Computed values

Sr3Co2O4Cl2 [I4/mmm] / r²SCAN+U / incompressibility 73 GPa
FePtRhTa [Pmmm] / DFT-r2SCAN / incompressibility 247 GPa
NiO$_{6}$SnTe [P$\bar{3}$1c] / r²SCAN+U / incompressibility 197 GPa
Ca2SiS4 [Fddd] / DFT-r2SCAN / incompressibility 51 GPa
BiGeO$_{6}$Te [P$\bar{3}$1c] / DFT-r2SCAN / incompressibility 145 GPa
La$_{2}$Pt$_{3}$Zn$_{2}$ [Cmcm] / DFT-r2SCAN / incompressibility 105 GPa
In$_{2}$Mg$_{7}$Rh$_{2}$ [Immm] / DFT-r2SCAN / incompressibility 60 GPa
HgSnAs2 [I-42d] / r²SCAN+rVV10 / incompressibility 58 GPa